Ag2Se4SnSr (I-42m, No. 121); HSE06; calculated band gap Eg: 0.37 eV
AlOs (P4/nmm, No. 129); r²SCAN; D_calc: 13.01 g/cm³; cohesive energy: 6.07 eV per atom; total density of states (TDOS) at EF: 0.71 per eV per atom; vs experiment: AlOs (Pm-3m): density = 13.288 g/cm³ (X-ray)